When the reaction C6H13S* + H2O → HexSH + OH* at a full inhibitor layer of hexanethiol (bound by HexSH → C6H13S* + ½ H2; 6.1 per nm²) on Cu(111) (clean surface) (1.48 nm² cell) is calculated with optB88-vdW//r²SCAN+rVV10 (remark: r2SCAN+rVV10 missed its lab check on layers' densities and losses; a higher saddle may lie on the way), the apparent barrier (transition state vs. separated reactants) is 1.15 eV and the largest local barrier along the path, from an on-path minimum is 0.76 eV.

When interstitial Os in diamond cubic Si in Fd-3m (charge +1, spin 1/2, about D2d symmetry, nucleus: Os with 10 Si at 2.45 to 2.75 Å, part of the defect and with the most spin) is calculated with DFT-HSE06 (remark: transition-metal guests' couplings missed their lab check; sensitive to the k-mesh; much of the isotropic part may be the PAW potential's error; the PAW potential made test molecules' isotropic parts too large; the orbital term is left out, and may be large; the isotropic part lacks core polarization; in a test radical the isotropic part was over 25% off the all-electron value), the isotropic hyperfine interaction constant for the osmium-189 nucleus is -154 MHz.

We ran r²SCAN+rVV10 on one Cu atom on free-standing monolayer 1H-WSe2 with two neighbouring empty Se columns (where it lands, in a periodic sheet of 77 atoms) and found that its energy of the highest occupied state referenced to the atom-side vacuum level is -5.00 eV and its LUMO energy relative to the vacuum level on the atom's side is -4.60 eV.

When (0001)-oriented wurtzite Al$_{0.67}$Sc$_{0.33}$N between shorted (110)-oriented molybdenum electrodes (8 cation planes thick, ordered alloy with zigzag chains of the rarer cation, bcc Mo strained to fit the film, abrupt single-domain model, with 1 N added for each outermost cation at its top interface, polarized away from the top interface, planes counted from the interface that the polarization points away from) is calculated with r²SCAN+rVV10 (remark: not checked against measurements; an electrode reconstructed), the average cation Bader charge in cation layer 1 is 2.23 e, the average cation Bader charge in cation layer 2 is 2.23 e, the average cation Bader charge in cation layer 3 is 2.22 e, the average cation Bader charge in cation layer 4 is 2.22 e, the average cation Bader charge in cation layer 5 is 2.23 e and the average cation Bader charge in cation layer 6 is 2.22 e.